First-principles data

| Crystal | System | Method | Remark | Result |
|---|---|---|---|---|
| clean ruthenium (0001) surface | reaction AlMe2(OiPr) → AlMe(OiPr)* + Me* (AlMe2(OiPr) = isopropoxodimethylaluminium), 1.01 nm² cell | optB88-vdW//r²SCAN+rVV10 | not checked against measurements | reaction energy from the separated reactants to the adsorbed products, with the surface annealed -2.61 eV |
| bond scission of adsorbed CH₃NH₂ that gives CH₃NH* and H* on molybdenum (110) | - | rev-vdW-DF2 | not checked against measurements | ΔrE for separately adsorbed species -0.81 eV |
| Si(111) with a full layer of H, one on each top Si atom | etch step (*Si)GeH(OH)2 → *SiH + Ge(OH)2(g) (Ge(OH)2 leaving), 1.15 nm² cell | r²SCAN+rVV10 | not checked against measurements | energy change of the surface reaction up to the adsorbed products, without desorption 0.56 eV |
| a-SiO₂ slab with 4.1 surface OH per nm² | reaction O-H* + Hf(NMe2)4 → O-Hf(NMe2)3* + HNMe2 (Hf(NMe2)4 = tetrakis(dimethylamido)hafnium) at a full inhibitor layer of bis(dimethylamino)dimethylsilane (bound by SiMe2(NMe2)2 + H* → SiC4H12N* + C2H7N; 2.1 per nm²), less one molecule per cell,, 1.45 nm² cell | r²SCAN+rVV10 | not checked against measurements; one patch of a glass that a learned potential made; the reference layer relaxed to a lower form; the slab has a lower form | E(adsorbed products) − E(separated reactants) -1.92 eV; ΔE_rxn (separated reactants → separated products) -1.25 eV |
| the reaction CHCHCHCHCCHCHCH* → CHCHCHCHC* + CHCHCH* on Al-terminated θ-CuAl2(001) | - | r²SCAN+rVV10//rev-vdW-DF2 | not checked against measurements | ΔrE for separately adsorbed species 0.13 eV |
| the reaction Ti(NH2)F* → Ti(NH2)* + F* on N/Ti-terminated TiN(100) | - | r²SCAN+rVV10//rev-vdW-DF2 | this method puts whole depositions too far uphill | ΔrE for separately adsorbed species 1.51 eV |
| Al(Me-amd)(C₂H₅)₂(ads) → Al(C₂H₅)₂(ads) + Me-amd(ads) on Al₃Sc(111) (Al/Sc-terminated) | Me-amd: N,N'-dimethylacetamidinate | r²SCAN+rVV10//rev-vdW-DF2 | this method puts whole depositions too far uphill | ΔrE for separately adsorbed species -0.33 eV |
| NH₂/NH-terminated amorphous Si₃N₄ (4.3 NH₂/nm², 4.3 NH/nm²) | reaction N-H* + MoO2Cl2 → N-MoO2Cl* + HCl at a full inhibitor layer of benzotriazole (bound by benzotriazole + NH2* → C6H4N3* + NH3; 3.4 per nm²), 1.16 nm² cell | HSE06-D3(BJ)//r²SCAN+rVV10 | not checked against measurements; its edge-sharing tetrahedra may be unusually reactive; one patch of a glass that a learned potential made; other bonds change too; the slab has a lower form | ΔE_rxn (separated reactants → separated products) 0.24 eV |